{"compound": "clean Ru(0001)", "system": "reaction HfCp(NMe2)3 → C11H22HfN3* + H* (by C-H scission; HfCp(NMe2)3 = (cyclopentadienyl)tris(dimethylamido)hafnium) at a full inhibitor layer of trimethylamine (bound by NMe3 → C3H8N* + ½ H2; 3.2 per nm²), less one molecule per cell,, 1.57 nm² cell", "method": "r²SCAN+rVV10", "QTAIM charge of the reacting Ru atom at the transition state [e]": 0.05, "QTAIM charge of the reacting C atom at the transition state [e]": 0.26, "QTAIM charge of the reacting H atom at the transition state [e]": -0.08}